{"compound": "FeCo2In3Ga", "space_group": "#12", "method": "HISS", "remark": "doubtful", "energy of mixing ΔE_mix (reference states: FeCo2In4 and FeCo2Ga4, both in space group I4/mmm) [meV per atom]": 27.28}